Simulation summary

DFT (r2SCAN) predicts that the (010) surface of HfTiO4 (Pc) (9.9 Å film) has an ionization energy of 7.61 eV.

DFT (LDA) gives a (11-20)-oriented InGaPSb surface (R3m) (8.6 Å film) an ionization energy of 4.90 eV.

optB88-vdW predicts that a (010)-oriented In3GaN4 surface (Cm) (5.2 Å film) has an ionization energy of 5.32 eV.

HSEsol predicts that a two-dimensional (2D) nanosheet of SnSb2Te4 (R-3m) (1 layer) has an ionization energy of 5.16 eV.